Computed values

We ran DFT (PBEsol) on the S_O defect in rhombohedral Li8NbO6 (R-3, no. 148) (4.17% S-doped) (remark: doubtful: a missing or small moment may come from starting with too little spin, or none) and found that its density of states within about 0.4 eV of the Fermi level is 0.393 states/eV per atom.
When Sc3AlSe4Te2 (C2) is calculated with MACE-MPA-0 (machine-learned potential), the shear modulus (Hill average) is 24.79 GPa, the Young's modulus (Hill average) is 60.33 GPa, the highest zone-centre vibration of the computed cell is 273.1 cm⁻¹, the energy of mixing from Sc2Se2Te and Al2Se2Te in the Immm structure is 15.26 meV/atom, the Poisson's ratio (Hill average) is 0.217 and the longitudinal speed of sound in a polycrystal is 3.885 km/s.
We ran r2SCAN+rVV10 on the N_O defect (next to 3 Zr) in monoclinic lead zirconate (P21/c, no. 14) (substituted fraction x = 1/24) and found that its net spin moment of the cell is 1 μB and its largest spin moment on one atom is 0.666 μB.
When the (110) facet of tetragonal IrNiO4 (I41md, no. 109) (8.8-Å-thick slab) is calculated with PBEsol+DMFT, the largest lasting moment of a d shell in the paramagnet is 0.653 μB, the largest instantaneous moment of a d shell is 1.405 μB and the mass enhancement of the quasiparticles is 1.435.